Simulation summary

the reaction CH3CH2I* → C2H5* + I* on Ir(111) precovered with 1.9 hfac per nm² (1.61 nm² cell, hfac: hexafluoroacetylacetonate) was studied in harmonic transition-state theory on r²SCAN+rVV10//rev-vdW-DF2 (remark: the same calculation in rev-vdW-DF2 missed its lab check on clean surfaces' barriers; any barrier to entering the layer is left out; further bonds break past the saddle), where its decadic logarithm of the reactive sticking coefficient at 300 °C in the absence of blocking by the layer equals 0.0.

the loss of one Cl atom from adsorbed MoCl5 to the Mo(321) surface, leaving MoCl4* and Cl*, at an aluminum precoverage of 5.4 atoms per nm² (simulation cell of 1.11 nm² in the surface plane) was studied in harmonic transition-state theory on optB88-vdW//rev-vdW-DF2 (remark: the same calculation in rev-vdW-DF2 missed its lab check on clean surfaces' barriers; may be too fast, as any rise to the separated fragments isn't counted), where its log10 of the reaction probability per incident gas molecule at 300 °C equals 0.0.